Computed values

CH3C(CH2)CH3 adsorbed on Mo(111); r2SCAN+rVV10//rev-vdW-DF2 (remark: the same calculation in rev-vdW-DF2 missed its lab check); adsorption energy, with more negative values meaning stronger binding -1.63 eV; formation energy referenced to gas-phase CH4 and H2 2.07 eV
AlN(0001) slab in which three of every four top aluminum atoms carry NH2 and the fourth carries NH3, trimethoxy(propyl)silane adsorbed, lateral cell area: 1.00 nm²; r2SCAN+rVV10 (remark: the polar slab has an unscreened field); μ_cell(after adsorption) − μ_cell(before adsorption), positive for the positive end outward 0.09 e Å; shift in the adsorption energy due to zero-point vibrations 0.02 eV; ΔS_ads (harmonic, 250 °C, 1 bar) -195 J/(mol K)
adsorbate-free Ru (0001) facet, C atom (bonded to 3 H and N; one of 2 alike) of intact adsorbed SiMe3(NMe2), coverage 0.99 × 10¹⁴ cm⁻²; PBEsol ΔSCF on r2SCAN+rVV10 geometries (remark: its lab check passed, but had no case like this); C 1s binding energy (referenced to the Fermi level, calibrated to one measured line) 285.38 eV
elementary step *CHNH2 → *CNH2 + *H on the Si/Ti-terminated (131) facet of TiSi2 (C54 structure, a < b < c); rev-vdW-DF2; C-H bond length in the transition state (breaking bond) 1.62 Å; magnitude of the TS imaginary frequency with the slab atoms held fixed 1066 cm⁻¹; q_Bader(ads) at the TS -1.39 e; zero-point energy contribution to the forward activation barrier -0.13 eV
fluorite-type PtAl2 in Fm-3m; r2SCAN + Boltzmann transport with electron-phonon scattering (remark: this method missed its lab check on Hall coefficients for a constant mean free path); ordinary R_H (295 K, B → 0) 1.30 ×10⁻¹⁰ m³/C; phonon-limited Hall mobility μ_H at 295 K 19 cm² V⁻¹ s⁻¹
SiF2 adsorbed on the clean NiAl(110) surface, undissociated, 1.08 molecules/nm²; r2SCAN+rVV10; shortest Si(adsorbate)-Ni(surface) bond length 2.24 Å; maximum change in Si–F bond length upon adsorption 0.003 Å
amorphous In-Ga-Zn oxide (In:Ga:Zn = 2:1:1), O atom (bonded to 3 In and 1 Zn; 3.51 Å from the defect) at interstitial H (charge +1; as a hydroxyl; nearest metals In at 2.6 Å, In at 2.7 Å, In at 2.7 Å, Zn at 2.8 Å and Ga at 3.2 Å); HSE06 on r2SCAN geometries (remark: such values missed their lab check; a learned potential made the glass); ¹⁷O NMR quadrupolar coupling parameter C_Q 2.85 MHz
single gas-phase pair of neutral K and Lu atoms, lowest electronic state found, classical scattering, repulsive part of the potential, vs. center-of-mass energy; scalar-relativistic CCSD(T) (remark: not checked against measurements); σ_MT(E = 100 eV) 4.36 Å²; σ_MT(E = 300 eV) 2.60 Å²; σ_MT(E = 1000 eV) 1.39 Å²
reactant complex of the gas-phase oxidative addition Ir(C2H4)(acac) + NH3 → IrH(C2H4)(acac)(NH2), singlet; acac: acetylacetonate; ωB97M-V//ωB97X-D3(BJ) (remark: not checked against measurements); enthalpy relative to the separated reactants at 298 K -178.9 kJ/mol
c-Si (Fd-3m) at a substitutional Al doping level of 9.2×10²⁰ cm⁻³ (atomic fraction 1.85%), without spin-orbit coupling, periodic arrangement of neutral dopant atoms, undoped bulk r2SCAN cell dimensions; TASK on r2SCAN geometries (remark: not checked against measurements); Fermi energy below the valence band edge for jellium doping of the pure host to the same hole density 0.323 eV
single adatom of Cu on the W(110) substrate capped with one pseudomorphic Mo layer; r2SCAN+rVV10 (remark: the added element's arrangement is assumed); distance to the closest Mo atom at the transition state for the easiest surface hop 2.48 Å; z_TS − z_top(clean) for the lowest-barrier hop 2.02 Å; QTAIM (Bader) charge at the saddle point of the lowest-barrier hop -0.24 e; absolute value of the Hirshfeld-projected spin moment on the adatom, easiest-hop TS 0.00 μ_B
β-silicon nitride in No. 176, point defect C_Si, charge -1, spin 1/2, about C1 symmetry, nucleus: Si with 4 N at 1.72 to 1.75 Å, 2.72 Å from the atom with the most spin; DD-PBE0 on HSE06 geometries (remark: this charge is never the stable one; the isotropic part lacks core polarization); isotropic hyperfine interaction with the ²⁹Si nucleus -48.3 MHz; anisotropic ²⁹Si hyperfine constant b (A∥ = a + 2b) -2.38 MHz
wurtzite ZnO with Na on 8.33% of the cation sites and Y on 8.33% of the cation sites, stress-free, one quasi-random Zn40Na4Y4O48 cell; r2SCAN+rVV10 (remark: the same calculation in HSE06 missed its lab check); calculated bandgap energy (counting any defect levels) 1.34 eV
gaseous Si(CH2Ph)F3, name: (benzyl)trifluorosilane; B2GP-PLYP-D3(BJ)//ωB97X-D3(BJ) (remark: not checked against measurements); first vertical ionization energy 9.12 eV; adiabatic ionization energy 8.84 eV
Nb/TiN(111) (Ti-terminated, clean), single adatom; transition-state theory on r2SCAN+rVV10 with rev-vdW-DF2's prefactor (remark: this method missed its lab check on barriers; the program warned about an electronic state; the slab's magnetism may be an artefact); jump rate per path along the easiest diffusion direction at 25 °C 1e+09 s⁻¹; jump rate per path along the easiest diffusion direction at 100 °C 4.8e+09 s⁻¹; jump rate per path along the easiest diffusion direction at 250 °C 2.8e+10 s⁻¹; jump rate per path along the easiest diffusion direction at 400 °C 7.6e+10 s⁻¹
short-circuited SrRuO3/KNbO3/SrRuO3 (001) capacitor with a tetragonal P4mm film and RuO2-terminated electrodes, 17 cation planes thick, ending in KO, cubic perovskite SrRuO3 strained to fit the film, abrupt single-domain model, planes counted from the interface that the polarization points away from; r2SCAN+rVV10 (remark: not checked against measurements); electronic density of states D(E_F) in cation layer 1 0.019 per eV per cation; electronic density of states D(E_F) in cation layer 2 0.038 per eV per cation; electronic density of states D(E_F) in cation layer 3 0.0014 per eV per cation; electronic density of states D(E_F) in cation layer 4 0.0022 per eV per cation; electronic density of states D(E_F) in cation layer 5 4.3e-05 per eV per cation; electronic density of states D(E_F) in cation layer 6 0.00016 per eV per cation